Computed values

Calculations on Y2NbS5 (Pnnm) with r²SCAN+rVV10 yield an energy of formation of -1.88 eV per atom. Calculations on IrAsO5 (P2_12_12) with r²SCAN+rVV10 yield an energy of formation of -1.00 eV per atom. Calculations on B5AsN4 (P2_1) with r²SCAN+rVV10 yield an energy of formation of -0.97 eV per atom. With r²SCAN+U+rVV10, we obtain for CuCrF7 (C2/m) an energy of formation of -2.16 eV per atom. With r²SCANh, we obtain for beta-diboron trioxide an energy of formation of -2.56 eV per atom. In the lab, B2O3 (hexagonal, P3121) shows a formation enthalpy of -1273.5 kJ/mol (298 K). Calculations on Ti6MnGe (Pmna) with DFT-r2SCAN yield an energy of formation of -0.25 eV per atom. With r²SCAN+rVV10, we obtain for chalcopyrite zinc germanium diarsenide an energy of formation of -0.21 eV per atom. In the lab, it shows a formation enthalpy of -73.2 kJ/mol. With DFT-r2SCAN, we obtain for ThFe2SnC (Cmcm) an energy of formation of -0.18 eV per atom. Calculations on Sc2ZrTaN5 (P-1) with DFT-r2SCAN yield an energy of formation of -1.79 eV per atom. With DFT-r2SCAN, we obtain for SrCa4O5 (I4/m) an energy of formation of -3.15 eV per atom. Calculations on NaCuNi3O8 (P63/mmc) with r²SCAN+U yield an energy of formation of -0.90 eV per atom. Calculations on Mg4Co8Si16O39(OCN)F9 (P1) with r²SCAN+U+rVV10 yield an energy of formation of -2.73 eV per atom. With DFT-r2SCAN, we obtain for BaSr2Be6Al3As9 (P6_3) an energy of formation of -0.61 eV per atom. Calculations on Mo9Ge (C2/m) with DFT-PBEsol yield an energy of formation of -0.03 eV per atom. With r²SCAN+U, we obtain for Li4Mn9Fe2GeO16 (P-4m2) an energy of formation of -1.97 eV per atom. With DFT-r2SCAN, we obtain for cubic double perovskite Ba2CaMoO6 an energy of formation of -2.95 eV per atom. Calculations on TiTa2O7 (I-4m2) with r²SCAN+rVV10 yield an energy of formation of -3.17 eV per atom. Calculations on Mn2Zn (I4/mmm) with DFT-r2SCAN yield an energy of formation of -0.09 eV per atom. Calculations on FeCoSi (F-43m) with DFT-r2SCAN yield an energy of formation of -0.14 eV per atom. With r²SCAN+rVV10, we obtain for α-anhydrous beryllium sulfate an energy of formation of -2.02 eV per atom. As measured, it has a formation enthalpy of -281 kcal/mol, or -2.03 eV/atom (298 K). With DFT-HSE06, we obtain for NiPtS2 (Pmna) an energy of formation of -0.63 eV per atom. Calculations on ZnZrTe3 (C2/m) with r²SCAN+rVV10 yield an energy of formation of -0.76 eV per atom. Calculations on AlPO4 (Imm2) with DFT-r2SCAN yield an energy of formation of -2.67 eV per atom. Experiment gives AlPO4 (phase not stated) a formation enthalpy of -1733.8 kJ/mol (single crystal, 298 K). With r²SCAN+rVV10, we obtain for Y2Pt2Te5 (P-1) an energy of formation of -1.03 eV per atom. With DFT-r2SCAN, we obtain for Ca3MgFe4Sn12 (P42/mmc) an energy of formation of -0.11 eV per atom. With DFT-r2SCAN, we obtain for Mg2TaO4 (Cm) an energy of formation of -2.91 eV per atom. With r²SCAN+rVV10, we obtain for NiFeAl2S5 (P6_3mc) an energy of formation of -0.89 eV per atom. Calculations on Be7SiB2C2 (Fd-3m) with DFT-r2SCAN yield an energy of formation of -0.12 eV per atom. Calculations on ZrNbAl (P4/nmm) with DFT-r2SCAN yield an energy of formation of -0.26 eV per atom. Calculations on SrZr2NbN5 (P-1) with DFT-r2SCAN yield an energy of formation of -1.53 eV per atom. With r²SCAN+rVV10, we obtain for BiSnGeO5 (P1) an energy of formation of -1.64 eV per atom. With DFT-r2SCAN, we obtain for PdInF5 (C2) an energy of formation of -2.19 eV per atom.